First-principles data

With DFT (r2SCAN), we obtain for a neutral missing Al atom (site 1 of 2) in orthorhombic ordered Ga0.5Al0.5Sb (C222) (24-atom cell) an average outward displacement of the defect's nearest neighbors of -0.175 Å and a displacement d_max of the most displaced host atom of 0.193 Å.